Computed values

Calculations on (CH3)2NNH2* on Ru(0001) bearing 3.1 pre-adsorbed N,N′-dimethylacetamidinate (Me-amd) ligands per nm² (1.59 nm² cell, Me-amd: N,N'-dimethylacetamidinate) with rev-vdW-DF2 yield a shortest N–Ru bond length between adsorbate and surface of 2.30 Å, a d_max(C-N) within the adsorbate of 1.46 Å and an adsorbate N–N bond length of 1.45 Å.